Simulation summary

SrRu2IrGa4 (space group R-3m), platinum dopant on an iridium site, 1/4 substitution | r²SCAN+rVV10+SOC (remark: doubtful: it includes the strain energy of another functional's geometry) | substitution energy -0.42 eV